Simulation summary

| compound | symmetry | method | lowest optical phonon at the zone centre (negative if imaginary) [cm⁻¹] |
|---|---|---|---|
| Ba3As2Sb | P-62m | PET-OMat-S+D3(BJ) (machine-learned potential) | 43.63 |